Simulation summary

Formula & Case & Functional & Remark & Conduction band minimum below the vacuum level [eV] \\
\hline
molybdenum tungsten telluride (MoW3Te8) & freestanding sheet & HSEsol & - & 3.5 \\
indium telluride (InTe) & freestanding sheet, isotropic in-plane strain of +0.5% & DFT-HSE06 & - & 3.9 \\
lead selenide (PbSe) & freestanding sheet & DFT-PBEsol & - & 3.3 \\
Bi2SbAsSe3Te3 & freestanding sheet, isotropic in-plane strain of +1% & DFT-PBEsol & doubtful & 4.9 \\
GeSnSe4 & freestanding sheet & DFT-PBEsol & - & 5.5 \\
hafnium selenide (HfSe2) & freestanding sheet & DFT-HSE06 & - & 4.8 \\
BiSbTe3 & sheet, +0.75% biaxial strain in its plane & rSCAN & - & 4.4 \\
zirconium tin sulfide (ZrSnS4) & freestanding sheet, isotropic in-plane strain of -1% & HSE06@PBE & - & 6.0 \\
tin zinc telluride (SnZnTe2) & freestanding sheet, isotropic in-plane strain of +3% & DFT-PBEsol & doubtful & 4.7 \\
AsSbSe2Te & sheet & DFT (LDA) & doubtful & 4.6 \\
Sn2TiS3Se3 & freestanding sheet & SCAN & doubtful & 6.1 \\
SnBrI & freestanding sheet, using the PbBrI cell parameters & DFT-r2SCAN & doubtful & 3.8 \\
Sn3PbS2Se2 & sheet, -0.75% biaxial strain in its plane & optB88-vdW & doubtful & 3.3 \\
Al4TeSe2S & freestanding sheet, +4% in-plane uniaxial strain perpendicular to the shortest lattice vector & DFT-PBEsol & doubtful & 4.0 \\
tin platinum selenide (SnPtSe4) & freestanding sheet, isotropic in-plane strain of +2% & DFT-r2SCAN & - & 4.7 \\
PbO & sheet, +1.5% uniaxial strain in its plane, at right angles to a shortest lattice vector & DFT-PBEsol & - & 2.0 \\
Bi5SbSeTe8 & freestanding sheet, isotropic in-plane strain of -2% & DFT-r2SCAN & - & 4.2 \\
tungsten telluride (WTe2) & freestanding sheet, isotropic in-plane strain of -1.5% & DFT-PBE & - & 3.4 \\
SnSSe & sheet, +3% biaxial strain in its plane & HSE06@PBE & doubtful & 5.1 \\
Ga2In2SSe3 & freestanding sheet & HSE06@PBE & doubtful & 4.2 \\
Li4OI2 & freestanding sheet, isotropic in-plane strain of +0.75% & DFT-PBEsol & - & 1.6 \\
SnAsSe3 & freestanding sheet & DFT-r2SCAN & - & 4.5 \\
Ge3Si3P4As2 & sheet, +2% biaxial strain in its plane & HSE06@PBE & doubtful & 3.7 \\
NbOBrI & sheet, +1.5% biaxial strain in its plane & rVV10 & - & 4.6 \\
ScLaGeI2 & freestanding sheet, using the LaYGeI2 cell parameters & HSE03 & doubtful & 4.2 \\
silver bismuth chloride (AgBiCl4) & freestanding sheet & DFT-r2SCAN & - & 4.4 \\
Zn2PBr & freestanding sheet & PBEsol+D3(BJ) & doubtful & 3.1 \\
GaBiSe2Te & freestanding sheet, using the BiSbSe2Te cell parameters & DFT (LDA) & doubtful & 5.8 \\
GaAsSe2Te & freestanding sheet & DFT-HSE06 & doubtful & 5.2 \\
GeS & sheet & DFT-r2SCAN & doubtful: it relaxed to a cell whose proportions differ from the given one's by over 8% & 3.3 \\
molybdenum oxide (MoO2) & freestanding sheet, isotropic in-plane strain of +1% & DFT-HSE06 & - & 5.9 \\
W3S4Se2 & sheet & SCAN & doubtful & 3.5 \\